First-principles data

LDA predicts that monoclinic Ge₃Si₃N₈ (C2) has an electron effective mass of 0.43 electron masses.
LAK gives Pb2HfZrO6 (P4mm) an electron effective mass of 0.34 electron masses.
PBE gives monoclinic InAlN₂O₈ (C2) an electron effective mass of 0.65 electron masses.
RPBE gives CsPbF2I (Pmmm) an electron effective mass of 0.55 electron masses.